Simulation summary

Task: estimate the PBE+D2 result for MgCdTe2 (P-4m2) (+2.4% uniaxial strain along [001]).
Answer: ΔE vs. the undeformed cell 1.118 meV per atom and uniaxial stress (tension positive) 0.460 GPa